Simulation summary

r²SCAN predicts that the (110) face of V₂NiRh₃ in Cmmm (terminated by a half layer of Ni, with Rh beneath) has a directionally averaged tensile surface stress of 2.8 N/m.

r²SCAN gives the (100) surface of HfP2 in Pnma (ending in P over P and Hf) a directionally averaged tensile surface stress of 0.8 N/m.

r2SCAN+rVV10 gives the (001) surface of La3Ge3Cl2 in C2/m (ending in Ge over Cl) a directionally averaged tensile surface stress of 1.5 N/m.

r²SCAN gives the (10-11) surface of CaNi4B in P6/mmm (ending in half a plane of Ca over Ni) a directionally averaged tensile surface stress of 1.5 N/m.

r²SCAN gives the (110) face of full-Heusler Ni₂ZrSn (Ni₂ZrSn-terminated, with Ni₂ZrSn beneath) a directionally averaged tensile surface stress of 2.8 N/m.

r2SCAN+rVV10 predicts that the (010) face of Ba₇Ga₄Sb₉ in Pmmn (Ba-terminated, with Sb and 2 Sb beneath) has a directionally averaged tensile surface stress of 0.6 N/m.

r2SCAN+rVV10 predicts that the (011) face of Ba₃Al₂As₄ in Pnma (Ba-terminated, with As beneath) has a directionally averaged tensile surface stress of 0.9 N/m.

r²SCAN predicts that the (110) face of RuO₂ (ruthenium(IV) oxide) in P4₂/mnm (O-terminated, with Ru₂O₂ beneath) has a directionally averaged tensile surface stress of 1.2 N/m.

r²SCAN predicts that the (131) face of ordered Ge₀.₀₆₂₅Si₀.₉₃₇₅ in P1̄ (GeSi₁₅-terminated, with GeSi₁₅ beneath) has a directionally averaged tensile surface stress of 0.2 N/m.

r²SCAN gives the (112̄0) face of EuCo₂Al₉ in P6/mmm (terminated by a half layer of Al, with 2 Al and EuCo₂Al₃ beneath) a directionally averaged tensile surface stress of 0.7 N/m.

r²SCAN predicts that the (110) face of ordered TiGe₀.₂₅Si₁.₇₅ in P1̄ (terminated by Ge (out of TiGe), with Ti (out of TiGe) and Si beneath) has a directionally averaged tensile surface stress of 2.4 N/m.

r²SCAN predicts that the (131) surface of monoclinic Nb6C5 in C2/m (ending in Nb6C5 over Nb6C5) has a directionally averaged tensile surface stress of 3.9 N/m.